monoclinic silver zirconium fluoride Ag₇ZrF₁₅ [Cm, no. 8]
functional: DD-r2SCANH with spin-orbit coupling
excess of the least direct gap over the band gap by DD-r2SCANH: 0.01 eV

orthorhombic LuPbO₂Br [Cmcm, no. 63]
functional: DD-r2SCANH with spin-orbit coupling
excess of the least direct gap over the band gap by DD-r2SCANH: 1.11 eV

orthorhombic BeMg₂TeO₆ [Pnma, no. 62]
functional: DD-r2SCANH with spin-orbit coupling
excess of the least direct gap over the band gap by DD-r2SCANH: 0.02 eV

Pb2LuTaO6 [Fm-3m]
functional: DD-r2SCANH with spin-orbit coupling
excess of the least direct gap over the band gap by DD-r2SCANH: 0.00 eV

monoclinic lithium tetrafluoroaurate [C2/c, no. 15]
functional: DD-r2SCANH with spin-orbit coupling
excess of the least direct gap over the band gap by DD-r2SCANH: 0.00 eV

Si3O4BrCl3 [C2]
functional: DD-r2SCANH with spin-orbit coupling
excess of the least direct gap over the band gap by DD-r2SCANH: 0.02 eV

monoclinic calcium tellurite [P2₁, no. 4]
functional: DD-r2SCANH with spin-orbit coupling
excess of the least direct gap over the band gap by DD-r2SCANH: 0.00 eV

orthorhombic intermetallic Cs₃GaPb₄ [Cmc2₁, no. 36]
functional: DD-r2SCANH with spin-orbit coupling
excess of the least direct gap over the band gap by DD-r2SCANH: 0.00 eV

tetragonal Ag₂KPS₄ [I4̄2m, no. 121]
functional: DD-r2SCANH with spin-orbit coupling
excess of the least direct gap over the band gap by DD-r2SCANH: 0.32 eV

cubic cesium niobium nitride CsNbN₂ [Fd3̄m, no. 227]
functional: DD-r2SCANH with spin-orbit coupling
excess of the least direct gap over the band gap by DD-r2SCANH: 0.01 eV

rhombohedral AgPaB₂O₆ [R3̄, no. 148]
functional: DD-r2SCANH with spin-orbit coupling
excess of the least direct gap over the band gap by DD-r2SCANH: 0.06 eV

monoclinic magnesium oxalate [P2₁/c, no. 14]
functional: DD-r2SCANH
excess of the least direct gap over the band gap by DD-r2SCANH: 0.00 eV

diopside (CaMgSi2O6) [C2/c]
functional: DD-r2SCANH
excess of the least direct gap over the band gap by DD-r2SCANH: 0.00 eV

trigonal Li₂SiTeO₆ [P3̄1c, no. 163]
functional: DD-r2SCANH with spin-orbit coupling
excess of the least direct gap over the band gap by DD-r2SCANH: 0.12 eV

rhombohedral B₅SeS₄ [R3̄m, no. 166]
functional: DD-r2SCANH with spin-orbit coupling
excess of the least direct gap over the band gap by DD-r2SCANH: 1.09 eV

rhombohedral strontium mercury oxide SrHgO₂ [R3̄m, no. 166]
functional: DD-r2SCANH with spin-orbit coupling
excess of the least direct gap over the band gap by DD-r2SCANH: 0.21 eV

Cs4MoO4(O2) [C2]
functional: DD-r2SCANH with spin-orbit coupling
excess of the least direct gap over the band gap by DD-r2SCANH: 0.00 eV

Tl2HfO2F2 [I4/mmm]
functional: DD-r2SCANH with spin-orbit coupling
excess of the least direct gap over the band gap by DD-r2SCANH: 0.02 eV

cubic aluminum phosphide
functional: DD-r2SCANH
excess of the least direct gap over the band gap by DD-r2SCANH: 2.02 eV

NaCl-type cesium fluoride
functional: DD-r2SCANH with spin-orbit coupling
excess of the least direct gap over the band gap by DD-r2SCANH: 0.19 eV

hexagonal rubidium barium aluminum fluoride RbBaAlF₆ [P6₃mc, no. 186]
functional: DD-r2SCANH with spin-orbit coupling
excess of the least direct gap over the band gap by DD-r2SCANH: 0.00 eV

tetragonal calcium cobalt hydride Ca₂CoH₅ [I4mm, no. 107]
functional: DD-r2SCANH
excess of the least direct gap over the band gap by DD-r2SCANH: 0.04 eV

tetragonal rubidium gold selenide RbAuSe₂ [P4/mbm, no. 127]
functional: DD-r2SCANH with spin-orbit coupling
excess of the least direct gap over the band gap by DD-r2SCANH: 0.34 eV

orthorhombic lithium disilicate [Ccc2, no. 37]
functional: DD-r2SCANH
excess of the least direct gap over the band gap by DD-r2SCANH: 0.12 eV